Calculated properties

MgCd$_{2}$HgTe$_{4}$, (11$\bar{2}$0) surface slab, ~9 Å thick, outermost Te replaced by Se
functional: HSE06
computed electronic band gap: 1.89 eV

Li$_{2}$TeF$_{6}$ (space group P$\bar{3}$1m, No. 162), (10$\bar{1}$0) face, d$_{slab}$ = 13.1 Å
functional: PBEsol
computed electronic band gap: 4.17 eV

Hf$_{2}$PSe$_{2}$ (space group R$\bar{3}$m, No. 166), atomically thin sheet, 1 monolayer
functional: rVV10
computed electronic band gap: 0.00 eV

K$_{2}$CdSbH (space group P2$_{1}$/m, No. 11), (010) face, d$_{slab}$ = 7.2 Å
functional: BLYP+D3
computed electronic band gap: 1.44 eV

ReSTe (space group P$\bar{1}$, No. 2), atomically thin sheet, 2-layer slab
functional: HSEsol
computed electronic band gap: 1.55 eV

Ti$_{2}$Ru$_{3}$Ga (space group P4/mmm, No. 123), (110) face, d$_{slab}$ = 8.6 Å
functional: HSE06
computed electronic band gap: 0.00 eV

YSeO$_{3}$F (space group P2$_{1}$/c, No. 14), (001) face, d$_{slab}$ = 10.6 Å
functional: HSE06
computed electronic band gap: 5.44 eV

WNi$_{3}$Zn$_{2}$ (space group P4/mmm, No. 123), (110) face, d$_{slab}$ = 11.3 Å
functional: HSE06
computed electronic band gap: 0.00 eV

BaAuAgGe$_{2}$ (space group I$\bar{4}$m2, No. 119), (100) face, d$_{slab}$ = 9.1 Å
functional: PBEsol
computed electronic band gap: 0.00 eV

Ag$_{2}$HgSnS$_{3}$Te (space group Cm, No. 8), (010) face, d$_{slab}$ = 8.2 Å
functional: HISS
computed electronic band gap: 2.53 eV

TiPSe, (001) film, about 12 Å thick (on the ordered crystal's own axes), with S for the outermost Se
functional: SOGGA
computed electronic band gap: 0.00 eV

Rh2CuAl3 (space group P4/mmm), (101) surface, 11.2 Å film
functional: vdW-DF-cx
computed electronic band gap: 0.00 eV

RbSbO$_{2}$ (space group C2/c, No. 15), (001) face, d$_{slab}$ = 9.3 Å
functional: HSE06
computed electronic band gap: 3.33 eV

SrHgO$_{2}$, (11$\bar{2}$0) surface slab, ~12 Å thick, outermost Hg replaced by Cd
functional: HSEsol
computed electronic band gap: 3.49 eV

Ti$_{4}$CoPd (space group P4/mmm, No. 123), (101) face, d$_{slab}$ = 11.4 Å
functional: r2SCAN
computed electronic band gap: 0.00 eV

Y5PtZn4 (space group P4/mmm), (110) surface, 10.0 Å film
functional: HSE06
computed electronic band gap: 0.00 eV

CuNiSbS3 (space group P212121), (010) surface, 11.1 Å film
functional: HISS
computed electronic band gap: 1.49 eV

CaPd2SiP (space group I4mm)
functional: HSE06
computed electronic band gap: 0.00 eV

HoPtSi (space group Pnma, No. 62)
functional: HSE06
computed electronic band gap: 0.00 eV

RhCu4Al5, (110) film, about 9 Å thick ({310} on the underlying cubic axes), with Co for the outermost Cu
functional: HSEsol
computed electronic band gap: 0.00 eV

Ag$_{2}$CuPS$_{4}$ (space group I$\bar{4}$, No. 82), (100) face, d$_{slab}$ = 8.3 Å
functional: PBEsol
computed electronic band gap: 1.24 eV

YbZnPb, (10$\bar{1}$0) surface slab, ~8 Å thick, outermost Zn replaced by Hg
functional: HSE06
computed electronic band gap: 0.00 eV

CoTeBr (space group Pmmn)
functional: HSE06
computed electronic band gap: 0.00 eV

RuPb2 (space group P42/mnm)
functional: HISS
computed electronic band gap: 0.00 eV